Simulation summary

* abstraction reaction RhH(CO)$_4$ + NH$_2$ → Rh(CO)$_4$ + NH$_3$ in the gas phase: ωB97X-D3(BJ) reacting Rh-H bond length in reactant 1 1.58 angstrom, Mayer bond order in reactant 1 of the Rh–H bond involved in the reaction 0.78, q(Rh) (Hirshfeld, reactant 1) 0.16 e